{"compound": "clean (110) surface of InP", "system": "surface P atom (bonded to H and 3 In; 0.4 Å below the adsorbate-free surface's top heavy atom) beside reacted HCl (split into Cl (on In) and H (on P)), coverage 0.68 per nm²", "method": "HSE06 ΔSCF on r²SCAN+rVV10 geometries", "remark": "its lab check passed, but had no case like this; other products may be lower", "core-level P 2p3/2 binding energy (from the vacuum level of the adsorbate-free surface, calibrated to one measured line) [eV]": 134.23, "core-level P 2p3/2 binding-energy shift (relative to the substrate's own line) [eV]": 0.89}